Computed values

[TASK] NaBaVF6 (P312), +1% biaxial strain in the (0001) plane, other dimensions held: magnetic moment = 0.22 μB per atom
[HSE06] Co3 Fe2 Mn1 Ni2 (P-4m2, tetragonal), lattice fixed to that of MnCo3Pt2Ni2: magnetic moment = 2.16 μB per atom